When Cs3ScICl5 [Cc] is calculated with HSE, the calculated direct gap Eg^dir is 4.78 eV. We ran r2SCAN+D4 on a LuSBr(001) slab [#59] and found that its surface energy σ is 0.08 J m⁻². We ran r²SCAN on Pb2Rh [#140] and found that its net magnetization is 0.00 μ_B/atom. We ran r2SCAN, for its lowest face on Ir2ZrMgSb2 [#115] and found that its surface energy γ is 1.26 J m⁻² and its work function is 4.35 eV.